DFT results

CaBi2O4 (#15), Sn substitutional on Bi, at (0.08, 0.26, 0.99), Wyckoff 8f, defect E_form minimized over allowed chemical potentials by r2SCAN with HSE06 band edges → formation energy at the VBM for charge state +1 0.18 eV, formation energy at the VBM for charge state 0 1.75 eV, formation energy at the VBM for charge state -1 3.56 eV
alpha-Si3N4, interstitial Si by DFT-HSE06 → spectral width of the emission at room temperature (e⁻ capture, initial q = +2) 0.62 eV
TbPdGa2 (#63), (001) surface plane, outermost layer Ga, subsurface TbPd by DFT-r2SCAN → workfunction 4.01 eV
Ta5N6 (#193), (0001) surface plane, outermost layer a half-occupied layer of Ta, subsurface 3 N by DFT-r2SCAN → half the trace of the surface stress tensor (tensile positive) -0.6 N/m
Cu2Si (#71), (011) surface plane, outermost layer Cu, subsurface Si by DFT-r2SCAN → shift of the outer Cu atoms toward the vacuum, relative to the slab midplane -0.26 Å
TiGe2O6 (#15), O vacancy, 8f site at (0.13, 0.52, 0.44) by r2SCAN with HSE06 band edges → E(2+/0) - E_VBM 2.82 eV, E_CBM - E(2+/0) 2.31 eV, E(0/-) - E_VBM 4.53 eV, E_CBM - E(0/-) 0.59 eV, E(-/2-) - E_VBM 4.69 eV, E_CBM - E(-/2-) 0.43 eV
Ag3FeF8 (#1), (010) surface plane, outermost layer F, subsurface F and 2 Ag by DFT-r2SCAN → workfunction 6.88 eV
MgO (Fm-3m), interstitial N by r2SCAN with HSE06 band edges → E(2+/+) - E_VBM 0.21 eV, E_CBM - E(2+/+) 6.33 eV, E(+/0) - E_VBM 2.47 eV, E_CBM - E(+/0) 4.07 eV, E(0/-) - E_VBM 3.94 eV, E_CBM - E(0/-) 2.60 eV
K2MgH4 (I4/mmm), Sm on K's site by r2SCAN with HSE06 band edges → zero-phonon line (ZPL) for hole capture at q = +1 3.50 eV, relaxation energy for hole capture in charge state +1 1.29 eV, mean phonon energy ħω for hole capture at q = +1 70 meV, lower limit of the Huang-Rhys parameter for hole capture at q = +1 18.5, ΔEb (classical, nonradiative hole capture, q = +1) 0.96 eV, emission peak energy for radiative hole capture in charge state +1 2.22 eV
Mg4(CN2)N2 (Pnma), (102) surface, ending in N (out of MgCN5) over C (out of MgC), Mg (out of MgC), Mg, MgN, MgCN4 (out of MgCN5) and 2 N, from the bulk band edges by DFT-HSE06 → electron affinity (EA) 1.59 eV
Ca0.5Ce0.5Rh2 (#227), random substitutional alloy by DFT-r2SCAN → mixing energy per atom (ΔE_mix) -19.2 meV atom⁻¹, symmetric Margules parameter W -0.231 eV per shared site, spin magnetisation per atom 0.00 Bohr magnetons per atom, crystal density 9.26 g/cc, volume expansion relative to Vegard's rule -0.6 %
NbAs (#109), palladium dissolved at low concentration by DFT-r2SCAN (remark: it replaces Nb; with a chemical potential of -1.35 eV for the replaced atom) → heat of solution ΔH_sol from the pure element 1.30 eV
ZrPN3 (C2/c), (22-1) surface, ending in 2 N over N by DFT-r2SCAN → energy of filled surface states above the top of the valence band 0.56 eV, half the trace of the surface stress tensor (tensile positive) 0.0 N/m
MnTi2O4 (#88), (001) surface plane, outermost layer Mn, subsurface 2 O, from the bulk band edges by DFT-HSE06 → ionization energy 4.78 eV
defect chalcopyrite HgAl2Se4, Mn substitutional on Al, Wyckoff position 2c at (0, 0.5, 0.25) by r2SCAN with HSE06 band edges (remark: further charges may be stable) → spectral width of the emission at room temperature (e⁻ capture, initial q = 0) 0.30 eV
Ni0.233Ru0.767Al (#221), random substitutional alloy by DFT-r2SCAN → mean nearest-neighbour Ni–Al distance 2.57 Å, mean nearest-neighbour Ru–Al distance 2.56 Å